Simulation summary

Li_Zn–Mg_Zn in indium gallium zinc oxide InGaZnO4 [P2/m, monoclinic] (row-ordered Ga/Zn, q = 0, S = 1/2, approximately C1 symmetry) was studied in HSE06, where its combined contribution of all gallium atoms to the net spin magnetisation equals -0.01 electrons, its combined contribution of all indium atoms to the net spin magnetisation equals 0.00 electrons, its combined contribution of all lithium atoms to the net spin magnetisation equals -0.01 electrons, its combined contribution of all magnesium atoms to the net spin magnetisation equals 0.00 electrons, its combined contribution of all oxygen atoms to the net spin magnetisation equals 1.02 electrons and its combined contribution of all zinc atoms to the net spin magnetisation equals 0.00 electrons.

Within ωB97M-V/SMD//B3LYP-D4, the second transition state in the aqueous oxidation of the Si-Si bond of Si(NH2)3-SiH3 (a cluster model of silicon-rich nitride) by H2O2 (3 further explicit waters, etchant at 1 mol/L, multistep oxidation; at this point: Si-O forms, Si-Si breaks and O-O breaks) is found to have a Si-Si Wiberg bond order (bond to the leaving group) of 0.62, a q_IAO(central Si) of 1.50 e and an IAO charge on the leaving Si of 0.35 e.

An N atom (bonded to 2 C and Si) of intact adsorbed SiMe(NMe2)3 on pristine Cu(111) (areal coverage of 1.14 per square nanometer) was studied in PBEsol ΔSCF on r2SCAN+rVV10 geometries (remark: not checked against measurements; the hole is probably overscreened in this small cell; a charge-transfer final state, so the main line may lie higher), where its core-level N 1s binding-energy shift (relative to N bonded to 2 C and Si in gaseous SiMe(NMe2)3, after adding the adsorbate-free surface's work function) equals 1.06 eV.

The reaction Hf* + 4 F* + 4 HCOOH(g) → Hf vacancy + Hf(HCOO)4(g) + 4 HF(g) at a top Hf atom (originally bonded to 6 F) on amorphous HfOF2 model (surface unit cell of 1.39 nm²) was studied in r2SCAN+rVV10 (remark: this method missed its lab check on which materials etch; one site of one small amorphous model), where its ΔE_rxn per atom removed (overall reaction) equals 3.54 eV.

Within PBEsol ΔSCF on r2SCAN+rVV10 geometries, a surface Ta atom (bonded to 5 N, and to O of the adsorbate; 0.6 Å below the adsorbate-free surface's top heavy atom; one of 2 alike) beside intact adsorbed CF3COOH on TaN(100) (cubic, clean, distorted) (areal coverage of 0.65 per square nanometer) (remark: its lab check passed, but had no case like this; the thin slab distorts; the surface is metastable, as it has a lower form; the slab is probably too thin, so it may be 0.4 eV off) is found to have a Ta 4f7/2 chemical shift referenced to the substrate's own Ta 4f7/2 line of 0.04 eV.

Within HSE06 (relaxed in HSE06), an interstitial N2 molecule in amorphous In-Ga-Zn oxide (In:Ga:Zn = 3:1:2) (at a site beside a void where it rests at charge 0 as an N2 molecule, with N bonded to no metal, and N bonded to no metal, Fermi level at the conduction band minimum, against N2 gas) (remark: a learned potential made the glass; not checked against measurements; without dispersion; one site in one model) is found to have a ΔE_f (charge 0) of 0.15 eV.

Within harmonic transition-state theory on r2SCAN+rVV10//rev-vdW-DF2, the reaction SiH3CH3* → SiH2CH3* + H* on Si-terminated tetragonal MoSi2(112) precovered with 5.6 I per nm² (1.24 nm² cell) (remark: the same calculation in rev-vdW-DF2 missed its lab check on clean surfaces' barriers; the layer rearranges into a higher form than its reference, and a lower one may exist; the surface itself rearranges; the barrier may be far too high, as the path may not begin at the reactant's lowest pose; the search may have missed a lower arrangement of the layer) is found to have a base-10 logarithm of the per-site reverse rate constant in s⁻¹ at 300 °C and unit coverages of 5.0.

The band of the Ir-H stretch of IrH bonded to 9 Ir (one mode per cell) at the reacting site after the step OH* → O* + H* (earlier: OH is adsorbed alone) on bare Ir(111) (1.0 nm² cell) was studied in rev-vdW-DF2 (remark: not checked against measurements; the product may have lower forms), where its IR band intensity per simulation cell (electric field along the surface normal) equals 0.1 km/mol.

Ti_Hf–Zr_Hf in ferroelectric orthorhombic HfO2 (charge +1, spin 1/2, about C1 symmetry, nucleus: O with 3 Hf at 2.05 to 2.15 Å, 2.71 Å from the atom with the most spin) was studied in HSE06 (remark: a lower, rearranged state exists; the electron may be partly the host's own), where its p-orbital spin population in the atom's PAW sphere equals 0.032 electrons.

The band of the Si-N stretch of NH2 bonded to Si (mixed with the motion of the slab's own bonds; 7 modes per cell) at the reacting site before the step N-H* + HfCl4 → N-HfCl3* + HCl on NH2-functionalized (101) face of α-cristobalite SiO2 (4.9 groups/nm²) (1.6 nm² supercell) was studied in HSE06-D3(BJ) (remark: such values missed their lab check in r2SCAN+rVV10; one of several forms of this termination), where its intensity-weighted ⟨ν̃_harm⟩ equals 907 cm-1.

an excess carbon atom in a-Ta50C25N25 (average over structural realizations, tunnelling omitted) was studied in RPBE + harmonic transition-state theory on rescaled r2SCAN geometries and vibrations (remark: not checked against measurements; a most stable site has a host atom moved to another place, and a lower one may have been missed; one hop may have a higher saddle; exchange with the host's own atoms wasn't searched, and may be easier; for H in metallic glasses such barriers are mostly above the measured ones; a learned potential made the glass; may be off by several orders of magnitude), where its log10 of the diffusion coefficient in m²/s at 25 °C equals -57.2, its log10 of the diffusion coefficient in m²/s at 100 °C equals -47.0 and its log10 of the diffusion coefficient in m²/s at 400 °C equals -29.0.

Within ωB97X-D3(BJ), gaseous BMe2(SiMe3)⁻ (doublet, anion of: dimethyl(trimethylsilyl)borane) (remark: more diffuse functions might bind the anion more; the ion is at best metastable) is found to have a B–C distance (center to ligand) of 1.619 angstrom, an internuclear separation R(B–Si) of 1.962 angstrom, a C–B–C angle of 115 degrees and a θ_C-B-Si of 121 degrees.